[DFT (r2SCAN)] LaNi3ZnAl (space group P2/m): density ρ = 7.261 g/cc, mean distance to the closest neighbouring atom = 2.579 Å, a = 5.055 Å, b-axis length = 4.041 Å, c-axis length = 5.207 Å, angle between the a and c axes of the conventional cell = 118.9 deg
[DFT (r2SCAN)] CuPdRb2F6 (space group Fm-3m, #225): density ρ = 5.171 g/cc, mean distance to the closest neighbouring atom = 2.226 Å, a = 8.360 Å, mean Cu-site bond distance (CN = 6) = 2.028 Å
[DFT (r2SCAN)] ZrTiO4 (space group I-4m2): density ρ = 4.370 g/cc, mean distance to the closest neighbouring atom = 1.983 Å, a = 3.896 Å, c-axis length = 10.17 Å, mean Zr-site bond distance (CN = 6) = 2.080 Å [experimental value: ZrTiO4 (orthorhombic, Pbcn): density = 5.15 g/cm³ (theoretical density from unit cell)]
[DFT (r2SCAN)] Sn2Sb2Te2Se3 (space group Cm, #8): density ρ = 5.839 g/cc, mean distance to the closest neighbouring atom = 2.781 Å, a = 13.39 Å, b-axis length = 6.041 Å, c-axis length = 9.540 Å, angle between the a and c axes of the conventional cell = 134.2 deg